{"formula": "trigonal FeTiS₂", "sg": "P-3m1", "xc": "r2SCAN+rVV10", "site magnetic moment (max.) [μ_B]": 2.98, "saturation magnetic polarisation J_s [T]": 0.44, "modulus of the electron spin polarization P(E_F) [%]": 65, "ferromagnetic stabilization energy relative to the lowest competing magnetic order [meV per magnetic atom]": 22}
{"formula": "orthorhombic K₃TaS₄", "sg": "Pnma", "xc": "r2SCANh", "theoretical minimum direct band gap [eV]": 3.75, "theoretical fundamental gap including spin–orbit effects [eV]": 3.73, "D_calc [g/cc]": 2.99, "energy relative to the most stable decomposition products [meV/atom]": -201}
{"formula": "orthorhombic Mn₂CoGa", "sg": "Imm2", "xc": "r2SCAN meta-GGA", "D_calc [g/cc]": 7.56, "E_coh per atom [eV/atom]": 3.74, "density of states at the Fermi energy [per eV per atom]": 0.29}
{"formula": "perovskite caesium calcium hydride", "xc": "AFQMC on cohesion (against r2SCAN)", "AFQMC correction to the cohesive energy [eV/atom]": -0.01}
{"formula": "HgCdS2", "sg": "P3m1", "xc": "r2SCAN+rVV10", "volume per atom [A^3/atom]": 25.3}
{"formula": "CdI2-type magnesium dibromide", "expt.": "band gap = 8.2 eV", "xc": "G0W0 with the Bethe-Salpeter equation (from r2SCAN)", "theoretical optical gap E_opt from G_0W_0 plus the Bethe-Salpeter equation [eV]": 6.73, "lowest zero-momentum exciton energy E_X (G0W0/BSE) [eV]": 6.73, "theoretical exciton binding energy included in the optical gap [eV]": 0.39}
{"formula": "Cs2PdBr5", "sg": "Cmcm", "xc": "r2SCAN+rVV10", "volume per atom [A^3/atom]": 36.3}
{"formula": "tetragonal Hf₁₁Ge₅O₃₂", "sg": "P-4", "xc": "HSE06 hybrid DFT", "theoretical E_gap [eV]": 6.08}
{"formula": "rock-salt yttrium monoselenide", "xc": "DFT (PBE)", "magnetic moment [Bohr magnetons per atom]": 0.00}
{"formula": "trigonal LuMn₅Bi₆", "sg": "P-3m1", "xc": "r2SCAN meta-GGA", "ΔE_f [eV/atom]": -0.17}
{"formula": "orthorhombic PtCuSi", "sg": "Pnma", "xc": "r2SCAN meta-GGA", "volume per atom [A^3/atom]": 14.3}
{"formula": "orthorhombic La₂AlAs", "sg": "Cmcm", "xc": "HSE06 hybrid DFT", "theoretical E_gap [eV]": 0.00}
{"formula": "triclinic Mg₂Al₄Te₃S₅", "sg": "P1", "xc": "r2SCAN meta-GGA", "ΔE_f [eV/atom]": -1.10}
{"formula": "tetragonal SiB₂P₂", "sg": "I-4", "xc": "r2SCAN meta-GGA", "bulk modulus B [GPa]": 149}
{"formula": "monoclinic Cs₂MnAuF₈", "sg": "C2/m", "xc": "r2SCAN+U+rVV10", "D_calc [g/cc]": 5.11, "energy relative to the most stable decomposition products [meV/atom]": 48}
{"formula": "beta-thallium(I) orthovanadate", "sg": "Imm2", "xc": "DFT (PBE)", "D_calc [g/cc]": 7.10, "energy relative to the most stable decomposition products [meV/atom]": -37, "E_coh per atom [eV/atom]": 4.53}
{"formula": "cubic perovskite potassium trifluoroberyllate", "xc": "HSE06 hybrid DFT", "theoretical E_gap [eV]": 10.48}
{"formula": "orthorhombic KHgF₃", "sg": "Pnma", "xc": "r2SCAN+rVV10", "ΔE_f [eV/atom]": -2.20}
{"formula": "monoclinic ZrNbO₃N", "sg": "P2₁", "xc": "r2SCANh", "ΔE_f [eV/atom]": -2.83}
{"formula": "hexagonal CaNi₃Pd₂", "sg": "P6/mmm", "xc": "r2SCAN meta-GGA", "D_calc [g/cc]": 7.79, "energy relative to the most stable decomposition products [meV/atom]": 150, "E_coh per atom [eV/atom]": 4.25, "density of states at the Fermi energy [per eV per atom]": 0.75}
{"formula": "monoclinic Li₃LuO₃", "sg": "P2₁/m", "xc": "HSEsol", "theoretical minimum direct band gap [eV]": 6.22, "D_calc [g/cc]": 5.89, "energy relative to the most stable decomposition products [meV/atom]": 41}
{"formula": "CeNi2As2", "sg": "I4/mmm", "xc": "r2SCAN meta-GGA", "volume per atom [A^3/atom]": 16.7}
{"formula": "CsTlTe2", "sg": "I4/mcm", "xc": "HSE06 hybrid DFT", "ΔE_f [eV/atom]": -0.65}
{"formula": "rhombohedral FeVO₃", "sg": "R3c", "xc": "PBE+U", "ΔE_f [eV/atom]": -2.06}
{"formula": "trigonal Li₂EuO₂", "sg": "P-3m1", "xc": "r2SCAN meta-GGA", "volume per atom [A^3/atom]": 11.6}
{"formula": "ReO3-type ferric fluoride", "sg": "Pm-3m", "expt.": "FeF3 (R-3c): saturation magnetisation = 0.004 T (300 K, weak net moment of antiferromagnet); FeF3 (pyrochlore, Fd-3m): ordered moment = 3.32 μB (for Fe, neutron diffraction)", "xc": "r2SCAN+U", "site magnetic moment (max.) [μ_B]": 4.08, "saturation magnetic polarisation J_s [T]": 0.00, "ferromagnetic stabilization energy relative to the lowest competing magnetic order [meV per magnetic atom]": -175}
{"formula": "trigonal CaU₂O₆", "sg": "P-3m1", "xc": "r2SCAN meta-GGA", "volume per atom [A^3/atom]": 13.1}
{"formula": "orthorhombic BaCuBS₃", "sg": "Pnma", "xc": "r2SCAN meta-GGA", "D_calc [g/cc]": 3.88, "energy relative to the most stable decomposition products [meV/atom]": 73, "E_coh per atom [eV/atom]": 4.58}
{"formula": "orthorhombic ThCo₂", "sg": "Cmmm", "xc": "r2SCAN meta-GGA", "D_calc [g/cc]": 10.42, "E_coh per atom [eV/atom]": 5.21, "density of states at the Fermi energy [per eV per atom]": 0.735}
{"formula": "rhombohedral RbSbBr₆", "sg": "R-3", "xc": "r2SCAN+rVV10", "ΔE_f [eV/atom]": -0.89}
{"formula": "trigonal CdHfTeO₆", "sg": "P-31c", "xc": "r2SCANh", "magnetic moment [Bohr magnetons per atom]": 0.00}
{"formula": "tetragonal EuLuN₂", "sg": "P4/nmm", "xc": "r2SCAN meta-GGA", "ΔE_f [eV/atom]": -1.54}